Simulation summary

gas-phase reaction MoO2I2 → MoOI2 + O by optB88-vdW//PBE0-D3(BJ) (remark: not checked against measurements) => enthalpy of reaction at 298 K 659.7 kJ/mol
gas-phase reaction (CH3)3CNH2 → CH3C(CH3)CH3 + NH2 by RPBE//PBE0-D3(BJ) (remark: not checked against measurements) => enthalpy of reaction at 298 K 296.3 kJ/mol